1. Ti4WC5 (R-3m): DFT (PBEsol) ρ 7.256 g/cm³, mean nearest-neighbour distance 2.146 angstrom, a 3.038 angstrom, lattice parameter c 37.39 angstrom, Ti-site bond length averaged over the 6 nearest neighbours 2.150 angstrom
2. ordered W₀.₅Mo₀.₅O₂ (P6̄m2): LDA (VWN) calculated smallest direct gap 1.266 eV